First-principles data

formula	space group	functional	volume [Å³ per atom]
Y2Au3Si	Pmm2	r2SCAN	20.9